Computed values

With r2SCAN, we obtain for the (1-10) La2MgGeO6 surface (No. 2) a surface energy of 1.37 J/m².
Calculations on Fe2CoPd (Fm-3m) with r2SCAN yield a net magnetic moment of 2.15 μB per atom.
Calculations on the cesium nickel cobalt fluoride CsNiCoF6 (No. 74) with r²SCAN+U yield a volume of 15.1 Å³ per atom.
With r2SCAN, we obtain for the (011) surface of orthorhombic-I ZrO2 (Pbca) a surface energy of 1.57 J/m². When ZrO2 (monoclinic, P21/c) is measured, the mean surface energy is 3.4 J/m² (surface enthalpy, anhydrous surface, averaged over facets, calorimetry on nanoparticles).
Calculations on Mn3TeCl10 (No. 34) with r²SCAN+rVV10 yield a formation energy of -1.31 eV per atom.
With r2SCAN, we obtain for K3MnGa2O6(OH)4 (P1) a shear modulus of 8 GPa and a Young's modulus of 23 GPa.
With r²SCAN+rVV10, we obtain for PNO4 (No. 4) a density of 2.30 g/cm³ and a cohesive energy of 4.55 eV/atom.
With r2SCAN, we obtain for the barium titanium rhenium oxide Ba5Ti2Re2O13 (No. 63) a density of 7.47 g/cm³, an energy above competing phases of 19 meV/atom and a cohesive energy of 6.13 eV/atom.